AlN, (10-10) surface plane, d_slab = 10.8 Å
functional: MEAM (force field)
surface formation energy: 1.61 J m-2

gamma-P3N5, (100) surface plane, d_slab = 3.9 Å
functional: PBE+D4
surface formation energy: 2.90 J m-2

ordered W0.25Mo0.75 (space group P4/mmm), (110) surface plane, d_slab = 4.5 Å
functional: PET-OMAD-S (machine-learned potential)
surface formation energy: 3.00 J m-2

SnGeSeTe (space group R3m), (010) surface, 6.3 Å film
functional: PBEsol
surface formation energy: 0.44 J m-2

rock-salt ZrN (space group Fm-3m), (001) surface, 4.6 Å film
functional: PBEsol
surface formation energy: 1.64 J m-2

TlTaS3 (space group Pnma), (010) surface plane, d_slab = 5.3 Å
functional: PBE
surface formation energy: 0.29 J m-2

MgCdZn2S4 (space group P3m1), (11-20) surface, 9.8 Å film
functional: PBE
remark: doubtful: it includes the strain energy of another functional's geometry
surface formation energy: 0.40 J m-2

Be3ZnS2Te2 (space group R3m), (11-20) surface plane, d_slab = 7.7 Å
functional: vdW-DF-cx
remark: doubtful: it includes the strain energy of another functional's geometry
surface formation energy: 0.61 J m-2